- IrCo (Pnma): r²SCAN electronic DOS at the Fermi energy 1.09 per eV per atom
- Ti4Ni3Pd (R-3m): r²SCAN electronic DOS at the Fermi energy 1.07 per eV per atom
- La8GeBi3Te4 (R-3m): r2SCAN+rVV10 electronic DOS at the Fermi energy 0.44 per eV per atom
- In₂Rh₃La (P6/mmm): r²SCAN electronic DOS at the Fermi energy 0.59 per eV per atom
- RhY₆Sb₂ (P6̄2m): r2SCAN+rVV10 electronic DOS at the Fermi energy 0.48 per eV per atom
- SnCuCa₂ (P4/mmm): r²SCAN electronic DOS at the Fermi energy 0.44 per eV per atom
- WVO₄ (Pbcn): r2SCAN+U electronic DOS at the Fermi energy 0.057 per eV per atom
- AuCuLa₂ (P2₁/m): r²SCAN electronic DOS at the Fermi energy 0.65 per eV per atom
- YCoAl2 (Cmcm): r²SCAN electronic DOS at the Fermi energy 0.74 per eV per atom
- Au (R3̄m): r²SCAN electronic DOS at the Fermi energy 0.29 per eV per atom
- Al₈Zr₃Sc (R3m): r²SCAN electronic DOS at the Fermi energy 0.42 per eV per atom
- Zr2Rh12P7 (P-3): r²SCAN electronic DOS at the Fermi energy 0.65 per eV per atom
- NiAs-type CrSb (P63/mmc): r²SCAN electronic DOS at the Fermi energy 0.40 per eV per atom
- Sc₃Te₂Se (C2/m): r²SCAN electronic DOS at the Fermi energy 0.40 per eV per atom
- Tm4Rh7Ge6 (Im-3m): r²SCAN electronic DOS at the Fermi energy 0.47 per eV per atom
- AuAg₅ (Cmmm): r²SCAN electronic DOS at the Fermi energy 0.24 per eV per atom
- Mg2Rh2As (P4/mbm): r²SCAN electronic DOS at the Fermi energy 0.45 per eV per atom
- Bi₃Pd₂Sr (C2/m): r2SCAN+rVV10 electronic DOS at the Fermi energy 0.42 per eV per atom
- ordered Hf₀.₂₅Zr₀.₇₅As₀.₅P₀.₅ (P3m1): r²SCAN electronic DOS at the Fermi energy 0.26 per eV per atom
- ZnMgY (P6₃/mmc): r²SCAN electronic DOS at the Fermi energy 0.58 per eV per atom
- Zr₂CrLaN₄ (Cmcm): r²SCAN electronic DOS at the Fermi energy 0.25 per eV per atom
- Sc₄CSe₃ (I4/mmm): r²SCAN electronic DOS at the Fermi energy 0.46 per eV per atom
- Ga₂CuNi (Pnma): r²SCAN electronic DOS at the Fermi energy 0.27 per eV per atom
- Ga₆PtLa (P4/mmm): r²SCAN electronic DOS at the Fermi energy 0.30 per eV per atom
- Pt₃Ge (Cmcm): r²SCAN electronic DOS at the Fermi energy 0.43 per eV per atom
- IrZnIn4 (I4/mcm): r²SCAN electronic DOS at the Fermi energy 0.40 per eV per atom
- AuPt₂Pd (R3̄m): r²SCAN electronic DOS at the Fermi energy 1.11 per eV per atom
- BiLa₃ (Pm3̄m): r2SCAN+rVV10 electronic DOS at the Fermi energy 1.22 per eV per atom
- Cu2TiS4 (Imma): r²SCAN electronic DOS at the Fermi energy 0.18 per eV per atom
- Pt₂ScY₂ (P4/mbm): r²SCAN electronic DOS at the Fermi energy 0.57 per eV per atom
- RuCoFeV (Pmmm): r²SCAN electronic DOS at the Fermi energy 0.62 per eV per atom
- Ti₂Zr₁₃ (P1̄): r²SCAN electronic DOS at the Fermi energy 0.89 per eV per atom